Simulation summary

Within MS2, monoclinic Al3In2P3Sb2 [No. 8] (remark: doubtful: it includes the strain energy of another functional's geometry) is found to have an energy of mixing from In5P3Sb2 and Al5P3Sb2 in the Cm structure of 22.25 meV/atom.